| Compound | Space group | Case | Functional | Volume per atom [Å^3/atom] |
|---|---|---|---|---|
| Cr₃Cu | Cmmm | - | r2SCAN | 11.4 |
| ZnHg₂SSe₂ | P3m1 | 3 GPa | CHGNet 0.3.0 (machine-learned potential) | 22.5 |